First-principles data

NiAu$_{6}$Zn (space group Fm-3m, no. 225) was studied in r²SCAN, where its largest atomic moment equals 0.41 μB, its magnetisation equals 0.03 T, its size of the spin polarisation at Fermi level equals 4 % and its lead of parallel spins over the best other order equals 11 meV per magnetic atom.
Within r²SCAN+D4, Pt3Ag2B (space group Cmcm) is found to have a density of 15.58 g/cm³, an energy above competing phases of 58 meV/atom and a states at Fermi level of 0.31 per eV per atom.
Within r²SCAN+rVV10, the (310) surface of Ba2CaB2N4 (space group C2/m) (remark: perhaps lowered by a distortion) is found to have a surface energy of 1.1 J/m².
MnTiO4 (space group P21212) was studied in r²SCAN, where its density equals 4.79 g/cm³, its energy above competing phases equals 43 meV/atom and its cohesive energy equals 5.84 eV/atom.
Within r²SCAN+rVV10, Zn5Sb2Te4 (space group P42/mnm) is found to have a density of 5.48 g/cm³ and a cohesive energy of 2.53 eV/atom.
Within r²SCAN+U+rVV10, NiNb2O6 (space group P42/mnm) is found to have a largest atomic moment of 1.70 μB, a magnetisation of 0.00 T and a lead of parallel spins over the best other order of -5 meV per magnetic atom.
Within r²SCAN, SrCu$_{2}$SnSe$_{4}$ (space group Ama2, no. 40) (elements: metals) is found to have an energy of the cheapest swap of two unlike atoms of 1.41 eV.
Be5Si3P6Te2 (space group I-43m) was studied in HSE06, where its calculated least direct gap equals 1.71 eV, its calculated band gap with spin-orbit coupling equals 1.56 eV, its density equals 3.33 g/cm³ and its energy above competing phases equals 30 meV/atom.
MgWN$_{2}$ (space group P2$_{1}$/m, no. 11) was studied in HSE06, where its calculated band gap equals 0.0 eV.
Ba$_{3}$Lu$_{2}$H$_{2}$O$_{5}$ (space group P4/nmm, no. 129) was studied in HSEsol, where its volume equals 17 Å³ per atom.
the CoNi$_{2}$PtSi$_{8}$(212) surface (space group P4/mmm, no. 123) (nonmagnetic calculation) was studied in r²SCAN, where its surface energy equals 1.3 J/m².
the HfRuIrIn(100) surface (space group F-43m, no. 216) was studied in PBEsol, where its work function equals 4.0 eV.
Within HSE06, Li$_{3}$Ag$_{14}$GaBr$_{18}$ (space group P31m, no. 157) is found to have a calculated least direct gap of 2.20 eV.
Ti$_{15}$Sn$_{4}$OsO$_{40}$ (space group P-1, no. 2) was studied in r²SCANh, where its energy of formation equals -2.9 eV per atom.
Li$_{2}$GaAlS$_{4}$ (space group I-4, no. 82) was studied in HSE06, where its volume equals 20 Å³ per atom.
Sn(SO$_{4}$)$_{2}$ (space group P2$_{1}$/c, no. 14) (face: (0 1 1)) was studied in a search for surface states (r²SCAN), where its calculated part of the gap that surface states fill equals 2.10 eV, its calculated reach of filled surface states into the gap equals 1.72 eV and its calculated reach of empty surface states into the gap equals 0.37 eV.